crystal & symmetry & case & method & remark & result \\
\hline
orthorhombic NbFr5S4Cl2 & Amm2, #38 & - & r2SCAN+rVV10 & - & niobium electric field gradient (V_zz) 1.15 ×10²¹ V/m²; quadrupole asymmetry parameter for niobium 0.07; Nb quadrupolar coupling magnitude 8.87 MHz; highest Nb NQR frequency 1.48 MHz; chlorine electric field gradient (V_zz) -1.28 ×10²¹ V/m²; quadrupole asymmetry parameter for chlorine 0.10 \\
hexagonal Ru3V & P63/mmc, #194 & - & r2SCAN meta-GGA & - & average interband ε₂ between 800 and 2500 nm 60 \\
monoclinic C12H10Br2Se2 & P21, #4 & - & r2SCAN+rVV10 & - & energy above hull (E_hull) 154 meV atom⁻¹; energy of cohesion 4.76 eV/atom; ρ 2.40 g/cc \\
monoclinic PuCr2Li3Se6 & C2/m, #12 & - & r2SCAN meta-GGA & - & valence-band effective DOS at 300 K 4.7e+19 cm^-3; valence-band separation E_v1 − E_v2 within the VBM spin channel 0.43 eV; energy distance to the opposite-spin VBM 1.17 eV \\
tetragonal Mg2Sc & I4/mmm, #139 & - & r2SCAN meta-GGA & - & heat of formation -0.03 eV/atom \\
cubic RuHfSr2O6 & Fm-3m, #225 & ruthenium-99 Mössbauer spectra & r2SCAN meta-GGA & - & δ_IS (Ru, rel. to Ru metal) -0.21 mm/s; signed quadrupole coupling constant (QCC) of Ru 0.00 mm/s \\
monoclinic Tl2GeBr4 & C2/m, #12 & - & r2SCAN+rVV10 & - & mean Bader charge on thallium atoms 0.69 e; mean Bader charge on germanium atoms 1.01 e; mean Bader charge on bromine atoms -0.60 e \\
monoclinic RuCa2N2 & C2/m, #12 & - & r2SCAN meta-GGA & - & calcium 3d density of states at the Fermi energy per eV per calcium atom 0.22; ruthenium 4d density of states at the Fermi energy per eV per ruthenium atom 0.76; nitrogen 2p density of states at the Fermi energy per eV per nitrogen atom 0.28 \\
CuMg4O5 & I4/mmm & - & r2SCAN meta-GGA & - & saturation magnetization 0.13 T; electron spin polarisation at ε_F -100 % \\
tetragonal SnInRh4Mg2 & P4/mmm, #123 & - & r2SCAN meta-GGA & - & unscreened Drude plasma energy 4.46 eV; lowest plasmon energy 17.35 eV; solar-weighted absorptance of an optically thick sample 45 %; visible light transmittance of a 10 nm film 26 %; width of the photon-energy range with hyperbolic dispersion 0.00 eV; average interband ε₂ between 800 and 2500 nm 23 \\
monoclinic WVZn2O6 & P21/c, #14 & - & r2SCAN+U & - & heat of formation -2.00 eV/atom \\
CaGaGe & Imm2 & - & r2SCAN meta-GGA & - & density of electronic states at ε_F 0.25 per eV per atom \\
monoclinic Mo2Ba5O10 & Cc, #9 & - & r2SCAN+U & - & elastic stiffness C46 2.6 GPa \\
CaV2O6 & C2/m & - & r2SCAN meta-GGA & - & V quadrupolar coupling magnitude 3.47 MHz; highest V NQR frequency 0.738 MHz \\
tetragonal ordered NaLiSe0.5S0.5 & P4mm, #99 & - & r2SCAN meta-GGA & - & lithium electric field gradient (V_zz) 0.036 ×10²¹ V/m²; quadrupole asymmetry parameter for lithium 0.73; Li quadrupolar coupling magnitude 0.035 MHz; highest Li NQR frequency 0.019 MHz; selenium electric field gradient (V_zz) 3.85 ×10²¹ V/m²; quadrupole asymmetry parameter for selenium 0.00 \\
CuInSn & F-43m & - & r2SCAN meta-GGA & - & heat of formation -0.01 eV/atom \\
chalcopyrite GaCuS2 & I-42d, #122 & - & r2SCAN meta-GGA & - & copper electric field gradient (V_zz) 0.84 ×10²¹ V/m²; quadrupole asymmetry parameter for copper 0.00; Cu quadrupolar coupling magnitude 4.44 MHz; highest Cu NQR frequency 2.22 MHz; gallium electric field gradient (V_zz) -0.43 ×10²¹ V/m²; quadrupole asymmetry parameter for gallium 0.00 \\
triclinic NaNdS2O8 & P-1, #2 & - & r2SCAN meta-GGA & 4f levels left out & calculated minimum direct band gap 6.43 eV \\
monoclinic Bi2F7 & P21/m, #11 & - & r2SCAN+rVV10 shifted to the HSE06 gap & - & refractive index at 589 nm nearly normal to the bc plane 1.77; real part of the refractive index for E ∥ b at 589 nm 1.82; refractive index n for 589 nm light polarised at 7° to the c axis 1.86 \\
monoclinic Hf10C9 & C2/c, #15 & - & r2SCAN meta-GGA & - & elastic stiffness C46 -7.6 GPa \\
Mg2Au3Sn & P4/mmm & - & r2SCAN meta-GGA & - & modulus of rigidity (G) 19.8 GPa; modulus of elasticity in tension 55.4 GPa; Poisson ratio 0.40; ρ 11.1 g/cc; modulus of hydrostatic compression 89.6 GPa; universal anisotropy index A^U 1.3 \\
triclinic C6H6ClCuNO3 & P-1, #2 & - & r2SCAN+rVV10 & - & elastic stiffness C44 43.7 GPa; elastic stiffness C55 7.4 GPa; elastic stiffness C66 6.7 GPa; elastic stiffness C14 -11.3 GPa; elastic stiffness C15 -0.1 GPa; elastic stiffness C16 4.2 GPa \\
triclinic PbBiO5P & P-1, #2 & - & r2SCAN meta-GGA & - & K/G 1.69; longitudinal wave speed c_L 3.35 km s⁻¹; transverse sound velocity 1.93 km s⁻¹; average elastic wave velocity v_m 2.14 km s⁻¹; Debye characteristic temperature 257 K; κ_L,min 0.65 W/m·K \\
triclinic C18H18N4O8S2Zn & P-1, #2 & - & r2SCAN+rVV10 & - & pressure coefficient of the band gap dE_g/dP -75.5 meV/GPa; calculated band gap volume deformation potential 1.50 eV; calculated change in the smallest direct energy gap per unit volumetric strain 1.70 eV; modulus of hydrostatic compression 19.9 GPa \\
trigonal Cu2CeP2 & P-3m1, #164 & - & r2SCAN meta-GGA & - & distance between the nearest copper and phosphorus atoms 2.36 Å; distance between the nearest cerium and phosphorus atoms 2.84 Å \\
trigonal Pd2TlSe3 & P-3m1, #164 & - & r2SCAN shifted to the HSE06 gap & - & RI at 589 nm (polarization ⊥ c) 4.18; refractive index along the c axis at 589 nm 3.36 \\
tetragonal Al3AgSr & I4mm, #107 & - & r2SCAN meta-GGA & - & elastic stiffness C11 119 GPa; elastic stiffness C12 18.8 GPa; elastic stiffness C13 50.2 GPa; elastic stiffness C33 99.2 GPa; elastic stiffness C44 43.2 GPa; elastic stiffness C66 37.6 GPa \\
monoclinic AcPmNa2Te4 & P2/m, #10 & - & r2SCAN+rVV10 & - & effective electron mass at 3° to the a* axis 0.64 mₑ; conduction-band effective mass normal to that direction 0.45 mₑ \\
monoclinic Ti2Na5S6 & C2/c, #15 & - & r2SCAN meta-GGA & - & net spin moment 0.08 μB/atom \\
cubic TlHgKSe & F-43m, #216 & - & r2SCAN+rVV10 & - & DOS effective mass m_d* of the conduction band 2.3 mₑ; effective density of states in the conduction band at 300 K 8.9e+19 cm^-3; energy separation between the two lowest conduction bands 1.26 eV; hole effective mass m_h* 1.3 mₑ; density-of-states mass m_d* for holes 4.6 mₑ; valence-band effective DOS at 300 K 2.4e+20 cm^-3 \\
orthorhombic KF·2H2O & Pmc21, #26 & - & r2SCAN+rVV10 & - & potassium electric field gradient (V_zz) 0.61 ×10²¹ V/m²; quadrupole asymmetry parameter for potassium 0.13; K quadrupolar coupling magnitude 0.885 MHz; highest K NQR frequency 0.444 MHz; fluorine electric field gradient (V_zz) 1.24 ×10²¹ V/m²; quadrupole asymmetry parameter for fluorine 0.00 \\
monoclinic GaRb4Br7 & C2, #5 & - & r2SCAN+rVV10 shifted to the HSE06 gap & - & long-wavelength index of refraction 1.71; optical dielectric constant 2.91; refractive index at 589 nm 1.74; optical birefringence (λ → ∞) 0.006; 589 nm birefringence 0.003; V-number 28 \\